DFT results

r²SCAN+rVV10 gives CdGaAlSe4 in I-4, #82 a mass density of 4.89 g/cm3, a decomposition energy ΔEd (compound minus competing phases) of 1 meV atom⁻¹ and a cohesive energy of 3.55 eV atom⁻¹.
r²SCAN+rVV10 gives Ca3LaAs3 in R3c, #161 a mass density of 4.39 g/cm3, a decomposition energy ΔEd (compound minus competing phases) of 5 meV atom⁻¹ and a cohesive energy of 4.38 eV atom⁻¹.
r²SCAN gives magnesium pyrovanadate in P-1, #2 a bulk modulus B of 88 GPa.
r²SCAN gives CsCuZrSe3 in Cmcm, #63 an electronic dielectric permittivity εel (r2SCAN meta-GGA) of 8.32.
HSE06 gives Zn9C8H12Cl18 in C2, #5 a calculated smallest valence-to-conduction band separation at the same k-point of 3.39 eV.
r²SCAN predicts that Zr2Nb2C3As in P63/mmc has a magnetic moment of 0.00 μ_B/atom.
r²SCAN+rVV10 predicts that a (100)-oriented Tl6Cd2Br3Cl7 surface in Pm, #6 has an E_surf of 0.26 J/m².
HSE06 gives Cu2CdGe4S10 in I-42d, #122 a calculated smallest valence-to-conduction band separation at the same k-point of 2.40 eV and a calculated band-gap energy (incl. SOC) of 2.39 eV.
r²SCAN predicts that Mn2NiPd5 in Cmmm, #65 has a mass density of 10.14 g/cm3, a decomposition energy ΔEd (compound minus competing phases) of 32 meV atom⁻¹, a cohesive energy of 4.27 eV atom⁻¹ and a DOS(EF) of 0.64 per eV per atom.
HSE06 gives vanadium dioxide in P2_1/c, #14 a magnetic moment of 0.33 μ_B/atom.
DD-RSH-CAM predicts that francium oxide in R-3m, #166 has a calculated electronic band gap from the dielectric-dependent range-separated hybrid DD-RSH-CAM of 2.66 eV.
r²SCAN+rVV10 gives WMoSe2S2 in P-6m2, #187 an enthalpy of formation of -0.82 eV atom⁻¹.
r²SCAN predicts that TiVN2 in R-3m, #166 has a magnetic moment of 0.00 μ_B/atom.
r²SCAN predicts that a (20-25)-oriented VMnCo3Si surface in R3m, #160 has an E_surf of 2.43 J/m².
HSE06 gives Bi2SCl4 in P2_1/m, #11 a calculated band gap of 2.63 eV.
HSE06+D3 predicts that Nb2Mo3S8Cl2 in R3m has a volume per atom of 17.1 A^3/atom.
r²SCAN gives Ir5Si3 in P6_3/mmc, #194 an enthalpy of formation of -0.55 eV atom⁻¹.
r²SCAN predicts that Ba2PtGaO2 in P4/nmm has a volume per atom of 20.1 A^3/atom.
r²SCAN gives Co5Pt4 in I4/mmm, #139 a G of 89 GPa and an elastic modulus of 236 GPa.
r²SCAN gives a (03-1)-oriented Ca12Hf5GeO24 surface in P-1, #2 an E_surf of 1.16 J/m².
r²SCAN predicts that Nb15CrMn16 in Fm-3m, #225 (NSP calculation) has a volume per atom of 14.0 A^3/atom.
r²SCAN+rVV10 gives LiZn8GaSe2S8 in P2/m, #10 a calculated band gap of 1.98 eV.
r²SCAN+rVV10 gives RbWO3 in Fd-3m, #227 a mass density of 7.15 g/cm3, a decomposition energy ΔEd (compound minus competing phases) of 156 meV atom⁻¹, a cohesive energy of 5.73 eV atom⁻¹ and a DOS(EF) of 0.43 per eV per atom.
r²SCAN with the RPA's correction gives the Va(O)[0] defect in Sr3LaAl2Ta2O12 in P-4m2, #115 an O vacancy formation energy with RPA correction of 6.05 eV.